Calculated properties

an intermediate of the gas-phase protolysis PtF6 + CH3SH → Pt(CH3S)F5 + HF, triplet, whose only reacting bonds are the old Pt-F and the new H-F
functional: ωB97X-D3(BJ)
entropy relative to the separated reactants at 298 K and 1 bar: -121.3 J/(mol K)
fluorine–sulfur interatomic distance (shorter additional reactant–reactant bond): 2.33 angstrom
Mayer bond order of the shorter additional F-S bond between the two reactants: 0.22
d(F–S) of the longer extra bond linking the two reactants: 2.39 angstrom
F-S Mayer bond index for the longer of the additional bonds between the reactant fragments: 0.18
length of the extra fluorine-hydrogen bond connecting the two reaction partners: 1.53 angstrom

the reaction chd* → cyclo[CH2CHCHCHCHCH]* + H* on Rh(111) precovered with 9.9 F per nm², 1.01 nm² cell, chd: 1,3-cyclohexadiene
functional: harmonic transition-state theory on optB88-vdW//rev-vdW-DF2
remark: the same calculation in rev-vdW-DF2 missed its lab check on clean surfaces' barriers; any barrier to entering the layer is left out; may be too fast, as any rise to the separated fragments isn't counted
log10 of the unblocked reaction probability per gas-surface encounter at 300 °C (no blocking by the layer): 0.0

shorted PbZr0.5Ti0.5O3-based FeCAP (P4mm phase, (001) orientation) with Ni(001) electrodes, 16 cation planes thick, ending in (Zr,Ti)O2 below and PbO above, ordered alloy, fcc Ni strained to fit the film, single domain, polarized away from the top interface, planes counted from the interface that the polarization points away from
functional: r2SCAN+rVV10
remark: not checked against measurements; an interface reacted
out-of-plane polar offset Δz(cation–anion) at cation plane 1: 0.87 angstrom
out-of-plane polar offset Δz(cation–anion) at cation plane 2: 0.34 angstrom
out-of-plane polar offset Δz(cation–anion) at cation plane 3: 0.39 angstrom
out-of-plane polar offset Δz(cation–anion) at cation plane 4: 0.30 angstrom
out-of-plane polar offset Δz(cation–anion) at cation plane 5: 0.41 angstrom
out-of-plane polar offset Δz(cation–anion) at cation plane 6: 0.31 angstrom

amorphous In-Ga oxide (In:Ga = 3:1), In atom (bonded to 5 O at 2.06 to 2.18 Å), defect-free, quenched sample 8
functional: r2SCAN with semicore states
remark: such values missed their lab check, which had only other elements; a learned potential made the glass
indium-115 quadrupolar coupling C_Q: 292 MHz

α-quartz SiO2 [P3221], Ga on Si's site next to Mg on Si's site, charge 0, spin 1/2, about C1 symmetry, nucleus: Ga with 4 O at 1.74 to 2.21 Å, part of the defect, 3.55 Å from the atom with the most spin
functional: DD-PBE0 on HSE06 geometries
remark: the isotropic part lacks core polarization
Fermi contact term for ⁶⁹Ga: -0.34 MHz
dipolar hyperfine coupling T(⁶⁹Ga) (A∥ = A_iso + 2T): 0.34 MHz

amorphous oxide of Ga and Zn in the atomic ratio 2:1, Zn atom (with a share of the trapped electrons; neighbours O at 1.93, 1.97 and 2.16 Å; nearest metal Ga at 2.37 Å; 4.59 Å from the defect) at an O vacancy holding one H (charge -1; as H on metal; the missing O was bonded to 2 Ga and 1 Zn; nearest metals Zn at 1.8 Å, Ga at 1.8 Å, Ga at 2.4 Å, Ga at 3.0 Å and Ga at 3.2 Å)
functional: r²SCAN
remark: a learned potential made the glass; it may ionize in a larger cell; metals trap two of the electrons
increase in s-electron count within the atomic sphere relative to the same atom without the defect: 0.10

adsorbed SiH3 on tetragonal WSi2(112) (Si termination, 14.5 O/nm² preadsorbed), lateral cell area: 1.24 nm²
functional: r2SCAN+rVV10//rev-vdW-DF2
remark: the same calculation in rev-vdW-DF2 missed its lab check on clean surfaces; the surface itself rearranges; the layer has a lower arrangement that the search missed; may include a further rebuilding of the surface
formation energy relative to SiH4(g) and H2(g): -0.02 eV

breaking of the Al-N bond in a cluster model of AlN, Al(OH)2(H2O)-NHAl(OH)2(H2O), on reaction with NH3 in the aqueous phase, 3 added explicit waters, c(etchant) = 1 mol/L, via initial addition of the new group to the metal
functional: PBE0-D3(BJ)/SMD//B3LYP-D4
remark: this method missed its lab check; includes the metal's uptake of water; the metal may hold too few waters; forms with a further bridge, which can be much lower, were left out
G_rel of the intermediate after coordination of a new non-water ligand to the metal and before bond cleavage (25 °C, reference: separated reactants): -15.5 kJ mol⁻¹
G_rel(TS2) at 25 °C (Al–N bond rupture, isolated reactants = 0): 36.9 kJ mol⁻¹
relative free energy of the product complex (PC) at 25 °C, with the sum of the isolated reactants set to zero: -45.9 kJ mol⁻¹

ZnSe, substitutional Ge impurity at the Zn site, charge state q = 0
functional: PBEsol (partly with r2SCAN force constants) + T-matrix and Boltzmann transport
remark: the same calculation in r2SCAN missed its lab check; from a small supercell, whose images affect the defect strongly
κ_L at 300 K with 1 × 10¹⁷ defects/cm³: 18.1 W m-1 K-1
phonon thermal conductivity at 300 K and a defect density of 1 × 10¹⁸ cm⁻³: 17.4 W m-1 K-1
k_L (300 K, defect conc. 1e19 cm⁻³): 14.8 W m-1 K-1
κ_L at 300 K with 1 × 10²⁰ defects/cm³: 9.85 W m-1 K-1
300 K lattice thermal conductivity at a defect density of 1E21 cm-3: 4.74 W m-1 K-1

cubic BAs [F-43m], substitutional Be impurity at the B site neighboring a substitutional Si impurity at the B site, charge 0, atom: Si with 4 As at 2.26 to 2.29 Å, part of the defect
functional: r2SCAN ΔSCF
remark: such values missed their lab check; one k-point can split like atoms by about 0.3 eV; the frozen core may make Si's shifts 10 to 20% too large
Si 2p binding energy minus that of silicon substituting for boron in charge state +1: -0.43 eV
initial-state Si 2p binding-energy shift with respect to the Si_B defect with charge +1: -0.43 eV
Si 2p XPS shift due to final-state effects (referenced to silicon substituting for boron in the +1 charge state): 0.00 eV

one Ta atom on a suspended 1H-MoS2 monolayer having a single upper-face S vacancy, with 6% biaxial tensile strain
functional: rev-vdW-DF2 on r2SCAN+rVV10 geometries
remark: the same calculation in r2SCAN+rVV10 missed its lab check
depth of the deepest binding site below the free-atom energy (positive if bound): 7.49 eV
energy at the penetration transition state, referenced to the free atom: -6.22 eV
energy of the lowest-energy site referenced to the adatom on the pristine sheet: -1.33 eV
ΔE_TS for passing through the sheet (ref. adatom on pristine sheet): -0.05 eV

amorphous indium gallium zinc oxide with an atomic ratio of In:Ga:Zn = 2:3:1, Ga atom (with a share of the trapped electrons; neighbours O at 1.86, 1.92, 2.01 and 2.35 Å; nearest metal In at 2.76 Å; 3.54 Å from the defect) at an O vacancy holding one H (charge -1; as H on metal; the missing O was bonded to 2 In, 1 Ga and 1 Zn; nearest metals In at 2.1 Å, Zn at 2.1 Å, Ga at 2.3 Å, In at 2.9 Å and Ga at 3.4 Å)
functional: r2SCAN ΔSCF
remark: not checked against measurements; a learned potential made the glass; it may ionize in a larger cell; metals trap two of the electrons, and in HSE06 such forms are almost never as stable as charge +1; without the cell's charged background, about 0.2 eV higher per unit of positive charge
XPS chemical shift ΔE_b of the Ga 2p level relative to its mean in the defect-free film: -0.45 eV

a shorted capacitor of polar (Pca21) ZrO2 (111) between Ru(0001) electrodes, 6 cation planes thick, hcp Ru strained to fit the film, abrupt single-domain model, polarization counted from cubic fluorite, with 1/2 O removed and 1/2 F added for each outermost cation at its top interface, polarized away from the top interface, at the interface that the polarization points away from
functional: r2SCAN+rVV10
remark: not checked against measurements
number of contacts per unit area between film F and electrode Ru atoms: 2.2 per nm²
shortest distance from a film fluorine atom to an electrode ruthenium atom: 2.09 angstrom
interatomic distance averaged over F(film)···Ru(electrode) contacts: 2.09 angstrom
number of contacts per unit area between film O and electrode Ru atoms: 6.6 per nm²
shortest distance from a film oxygen atom to an electrode ruthenium atom: 2.09 angstrom
interatomic distance averaged over O(film)···Ru(electrode) contacts: 2.26 angstrom

clean Co(0001), ordered monolayer of the alcohol C10H5F17O (R-OH → RO* + ½ H2, R = 1H,1H,2H,2H-perfluorodecyl), coverage 2.72 molecules nm⁻², 1 per surface cell
functional: rev-vdW-DF2
remark: this kind of calculation missed its lab check; such changes were mostly too negative
work function difference (coated minus uncoated): -0.75 eV

tetragonal (P42/nmc) ZrO2 with Mg on 6.25% of the cation sites and compensating vacancies on 3.12% of the O sites, clamped to the polar phase's (001) plane at 0% biaxial strain, in its own lowest orientation, one quasi-random Zr30Mg2O62 cell
functional: r2SCAN+rVV10
average bond length l_av of Mg: 2.061 angstrom

A-La2O3, substitutional Zr impurity at the La site neighboring an O monovacancy, charge +2, spin 1/2, on the O site with 4 La at a mean 2.39 Å, about C3v symmetry, nucleus: La with 7 O at 2.35 to 2.79 Å, 3.72 Å from the atom with the most spin
functional: HSE06
remark: hardly checked against measurements for such a metal; the orbital term is left out, and may be large; the isotropic part lacks core polarization
A_iso(¹³⁹La): 37.0 MHz
anisotropic ¹³⁹La hyperfine coupling constant b (A∥ = a + 2b): 3.43 MHz